Computed values

r2SCAN meta-GGA predicts that Mg2InN in Pmmn has an E_f of -0.56 eV per atom.